Within r²SCAN+U, SrV2O(PO4)2 (#62) is found to have a bulk elastic modulus of 100 GPa. Within DFT (r2SCAN), NaIrTl2H6 (sodium iridium thallium hydride) (#225) is found to have a ρ of 7.84 g/cm³ and a cohesive energy per atom of 2.72 eV per atom. Within DFT (r2SCAN), intermetallic CsY2Au7 (#166) is found to have a computed band-gap energy of 0.00 eV. Mg3SeS2 (Immm) was studied in hybrid DFT (HSE06), where its Nv*K* for holes (HSE06) equals 4.1, its smallest eigenvalue of the HSE06 hole effective mass tensor equals 0.28 mₑ, its HSE06 hole effective mass along the heaviest direction equals 39.14 mₑ, its minimum vertical separation between the two highest valence bands near the VBM (HSE06) equals 0.13 eV, its assured valence-band Fermi surface complexity factor Nv*K* from HSE06 equals 2.6 and its assured valence-band density of states effective mass at the HSE06 level equals 1.27 mₑ. Within the study of adsorption in HSE06+D4 (starting from r²SCAN+rVV10's structures), the (001) surface of K3VSe4 (Pnma) (slab: large) is found to have a HSE06+D4 adsorption energy of hydrogen of 0.00 eV. Within r²SCAN+rVV10, BiZr4Te3 (bismuth zirconium telluride) (#59) is found to have a computed band-gap energy of 0.00 eV. The (001) surface of Cu2CdGeTe3Se (#8) was studied in r²SCAN+rVV10, where its E_vac − E_CBM (semilocal DFT) equals 4.40 eV and its VBM depth below vacuum (semi-local functional) equals 4.64 eV. Within DFT (r2SCAN), LaAsP4 (P21/m) is found to have a ρ of 4.05 g/cm³, a ΔE vs. competing phases of 4 meV atom⁻¹ and a cohesive energy per atom of 4.07 eV per atom. Within r²SCAN+rVV10, the (010) surface of Ba2Ca2Cu2Ga2O6SeS (#11) (remark: about 0.8 eV less on a face of like energy; the crystal distorts in a learned potential) is found to have an E_vac − E_CBM (semilocal DFT) of 3.34 eV and a VBM depth below vacuum (semi-local functional) of 4.27 eV. Ba8Cr7ThF48 (barium chromium thorium fluoride) (#148) was studied in hybrid DFT (HSE06) (remark: the magnetic order is undecided), where its max. atomic moment equals 1.62 Bohr magnetons, its μ0M equals 0.17 T and its energy of the lowest non-ferromagnetic order relative to the ferromagnetic state equals 0.0 meV per magnetic atom. Within r²SCAN+rVV10, Na2Y2Zr2N5 (P-3m1) is found to have a ρ of 4.74 g/cm³, a ΔE vs. competing phases of 28 meV atom⁻¹, a cohesive energy per atom of 5.88 eV per atom and an electronic DOS g(EF) of 0.12 per eV per atom. Within r²SCAN+rVV10, Hf16Ta4TlC16Sb8 (#164) is found to have a ρ of 10.70 g/cm³, a cohesive energy per atom of 7.26 eV per atom and an electronic DOS g(EF) of 0.287 per eV per atom.